First-principles data

1. Pb7S4Se3 (P1, No. 1), neutral Se antisite on the S site (site 3 of 4), 28-atom supercell: PBEsol largest shift of a host atom 0.092 Å
2. BiMg15 (P-6m2, No. 187), neutral N at an interstitial site, 32-atom supercell: r²SCAN largest shift of a host atom 0.113 Å
3. Al4InAs4Sb (R3m, No. 160), neutral Cu at an interstitial site, 40-atom supercell: r²SCAN largest shift of a host atom 0.107 Å
4. AlCrLa3S7 (P63, No. 173), neutral La self-interstitial, 24-atom supercell: r²SCAN largest shift of a host atom 1.502 Å
5. ZnCd6MgSe8 (I-4m2, No. 119), neutral H at an interstitial site, 32-atom supercell: r²SCAN largest shift of a host atom 0.574 Å
6. SnZnO3 (R32, No. 155), neutral Sn self-interstitial, 40-atom supercell: r²SCAN largest shift of a host atom 3.091 Å
7. Ga4CoCa (P21/m, No. 11), neutral Ca self-interstitial, 24-atom supercell: r²SCAN largest shift of a host atom 2.212 Å
8. Al3AgLa3Ge2 (P31m, No. 157), neutral Al self-interstitial, 27-atom supercell: r²SCAN largest shift of a host atom 1.091 Å